Simulation summary

Slip by [001] on (110) in cubic nickel monoaluminide in Pm-3m (ε_∥ = −2% (biaxial, in-plane, tension positive)) was studied in PBEsol on r²SCAN geometries (remark: not checked against measurements), where its unstable stacking-fault energy, relaxed only along the normal equals 1267 mJ/m². C2H5(ads) → CH3CH(ads) + H(ads) on TiN(100) with mixed N/Ti termination was studied in optB88-vdW//rev-vdW-DF2 (remark: not checked against measurements), where its reaction energy for separately adsorbed reactants and products equals 1.43 eV. A C atom (in C3H9Si; bonded to 3 H and Si; one of 3 alike) of reacted SiMe3Cl (split into C3H9Si (on N) and Cl (on Hf)) on aminated monoclinic HfO2(001), with 3.8 bridging NH2 and 3.8 bridging OH per nm² (coverage 0.95 per nm²) was studied in HSE06 ΔSCF on r²SCAN+rVV10 geometries (remark: its lab check passed, but had no case like this; the surface is metastable, as it has a lower form; other products may be lower), where its carbon 1s ionisation energy referred to the adsorbate-free surface's vacuum level after calibration against a single measured line equals 289.11 eV. A Zn atom (bonded to 5 O; 3.20 Å from the defect) at an O vacancy holding one H (charge -1; as H on metal; the missing O was bonded to 1 In, 2 Ga and 1 Zn; nearest metals Ga at 1.6 Å, In at 1.8 Å, Ga at 2.1 Å, Zn at 2.6 Å and Zn at 3.6 Å) in amorphous indium gallium zinc oxide with an atomic ratio of In:Ga:Zn = 1:2:1 was studied in LAK on r²SCAN geometries (remark: such values missed their lab check; a learned potential made the glass; metals trap two of the electrons, and in HSE06 such forms are almost never as stable as charge +1), where its ⁶⁷Zn NQCC (C_Q) equals -20.9 MHz. A Ga atom (bonded to 4 O; 3.24 Å from the defect) at interstitial H (charge +1; as a hydroxyl; nearest metals In at 2.6 Å, Zn at 2.6 Å, In at 2.7 Å, In at 2.8 Å and Ga at 3.2 Å) in amorphous In-Ga-Zn oxide (In:Ga:Zn = 4:1:1) was studied in LAK on r²SCAN geometries (remark: such values missed their lab check; a learned potential made the glass), where its C_Q(⁷¹Ga) equals -17.8 MHz. Tricarbonyl(trimethylenemethane)ruthenium adsorbed on a full inhibitor layer of (dimethylamino)trimethylsilane (bound by SiMe3(NMe2) + H* → SiC3H9* + C2H7N; 2.7 per nm²), less one molecule per cell, on amorphous MoO3 with an OH density of 4.1 nm⁻², as a model of native Mo oxide (cell footprint 1.46 nm², gas pressure set to 10 Pa) was studied in transition-state theory on r²SCAN+rVV10 (remark: not checked against measurements; a structure isn't fully relaxed; one patch of a glass that a learned potential made; with estimated vibrations), where its common logarithm of the fraction of sites occupied by the intact molecule at equilibrium at 250 °C, disregarding reactions equals -5.8. An O atom (bonded to 3 In; to 4 In without the defect; 3.53 Å from the defect) at interstitial H (charge -1; as a hydroxyl; nearest metals Zn at 2.4 Å, Zn at 2.4 Å, Ga at 2.6 Å, In at 2.9 Å and In at 3.5 Å) in amorphous InGaZnO4 of low density (5.24 g/cm³) was studied in r2SCAN (remark: such values missed their lab check; a learned potential made the glass; it may ionize in a larger cell; metals trap two of the electrons, and in HSE06 such forms are almost never as stable as charge +1), where its ¹⁷O NMR quadrupolar coupling parameter C_Q equals 1.93 MHz and its η (EFG) equals 0.65. Within PBEsol, Ti on Cu's site at the 1/2⟨110⟩ edge dislocation in cubic copper in Fm-3m (Burgers vector b = 1/2⟨110⟩, ξ = ⟨112⟩, glide on (111), linear defect density of 1 per 8.7 Å) is found to have a bulk value of the shortest Ti bond length of 2.56 Å and a net charge on the titanium atom from Löwdin population analysis, in the bulk of -0.10 e. (CH3)3CNH2 adsorbed on Mo/N-terminated β-Mo2N(001) was studied in r²SCAN+rVV10//rev-vdW-DF2 (remark: the same calculation in rev-vdW-DF2 missed its lab check on binding energies), where its harmonic Gibbs free energy of adsorption at 10 Pa and 200 °C equals -0.42 eV, its harmonic Gibbs free energy of adsorption at 10 Pa and 300 °C equals -0.16 eV and its harmonic Gibbs free energy of adsorption at 10 Pa and 400 °C equals 0.10 eV. the reaction C6H6* + O* → cyclo[CCHCHCHCHCH]* + OH* on Rh(211) was studied in optB88-vdW//rev-vdW-DF2 (remark: not checked against measurements), where its reaction energy for separately adsorbed reactants and products equals 0.24 eV. Within LDA, La-doped wurtzite GaN with La on 16.7% of cation sites ((0001) film, -3% biaxial strain, one Ga40La8N48 SQS, lowest-barrier unconstrained switching path found, 48 f.u.) (remark: not checked against measurements) is found to have a polarization reversal barrier of 73.4 meV per formula unit. Within optB88-vdW//r²SCAN+rVV10, the reaction Mo(NtBu)2(NMe2)2 → Mo(NtBu)(NMe2)2* + NtBu* (Mo(NtBu)2(NMe2)2 = bis(tert-butylimido)bis(dimethylamido)molybdenum) at a full inhibitor layer of ethanol (bound by EtOH → C2H5O* + ½ H2; 5.9 per nm²), less one molecule per cell, on clean Mo(110) (supercell area of 1.54 nm²) (remark: not checked against measurements; a product has no bond to the surface, and might desorb; the reference layer relaxed to a lower form) is found to have an energy of the adsorbed products relative to the separated reactants of 2.16 eV.